{"compound": "ordered Ta0.5Nb0.5As0.5P0.5", "space_group": "Pc", "method": "DFT (r2SCAN)", "lattice constant a [Å]": 4.802, "lattice constant b [Å]": 4.795, "lattice constant c [Å]": 6.261, "density [g/cm³]": 9.467, "mean distance to the nearest neighbour [Å]": 2.558, "β of the conventional cell [°]": 112.5}
{"compound": "Zn2SSe", "space_group": "P-4m2", "method": "hybrid DFT (HSE06)", "lattice constant a [Å]": 3.935, "lattice constant c [Å]": 11.11, "density [g/cm³]": 4.666, "mean distance to the nearest neighbour [Å]": 2.399, "shortest distance from S to its first shell of neighbours [Å]": 2.367, "longest distance from S to its first shell of neighbours [Å]": 2.368}
{"compound": "P", "space_group": "P-3m1", "method": "r2SCAN+D3(BJ)", "lattice constant a [Å]": 3.264, "lattice constant c [Å]": 4.591, "density [g/cm³]": 2.429, "mean distance to the nearest neighbour [Å]": 2.247, "mean distance from P to its 3 nearest neighbours [Å]": 2.247, "measured": "P (molecular P4): density 1.82 g/cm³"}
{"compound": "ScAu5", "space_group": "P-62m", "method": "DFT (r2SCAN)", "lattice constant a [Å]": 5.037, "lattice constant c [Å]": 4.883, "density [g/cm³]": 15.94, "mean distance to the nearest neighbour [Å]": 2.882}